| crystal | symmetry | system | functional | remark | result |
|---|---|---|---|---|---|
| (11-21) hexagonal Sc6IrSb2 surface | #189 | - | r2SCAN+rVV10 | - | specific surface energy 1.37 J m-2 |
| (110) orthorhombic SrMg5Al2 surface | #71 | - | DFT-r2SCAN | - | electron work function 3.01 eV |
| monoclinic Cu2HgSnSeS3 | #8 | - | DFT-r2SCAN | - | formation energy of the most stable exchange antisite pair 0.17 eV |
| orthorhombic TlAgTe | #62 | neutral Te vacancy (V_Te), Te-rich growth conditions | r2SCAN+rVV10 | - | E_form 1.92 eV |
| Ce2CoCuGe4 | Amm2 | (001) surface | RPBE | on the first side of (001), C next to Ge, O to Ce and Ge | DFT-RPBE energy of side-by-side CO2 dissociation products -0.47 eV |
| CsBF4 | Pnma | - | DFT-r2SCAN | - | bulk elastic modulus 16 GPa |
| Ga2SeS | Pnma | - | r2SCAN+D4 | - | theoretical band gap of the free-standing monolayer 2.60 eV |
| monoclinic Sc4C2Br5 | #12 | - | r2SCAN+rVV10 | - | magnetic moment per atom 0.00 μB per atom |